Simulation summary

At the HSE06 hybrid DFT level, Mg3Au2In2Ge2 (Cm) (remark: doubtful: the cell and its end members may not have kept one structure) shows an enthalpy of mixing ΔH_mix from the C2/m end members Mg3Au2Ge4 and Mg3Au2In4 of 1.823 meV per atom.